Computed values

compound; space group; method; mean distance from the Tl site to its 5 nearest neighbours [Å]
CsK2Tl2H5; C2/m; GGA-PBEsol; 2.636